Computed values

RbLiMgTe2 (I-4m2); optPBE-vdW; energy of formation -1.12 eV/atom
HfGe5N8 (I-4); r2SCAN+D3(BJ); energy of formation -0.36 eV/atom